Ga2SeS in R3m, sheet, 3 layers by PET-OMAD-S+D3(BJ) (machine-learned potential) -> energy of cleavage 0.48 J/m^2
BaLaGaO4 in I4mm, No. 107, neutral oxygen monovacancy (V(O)) (next to 1 Ga), 35-atom cell, from the pure elements by PBE+D3 (remark: doubtful: it includes the strain energy of another functional's geometry) -> ΔEf 4.95 eV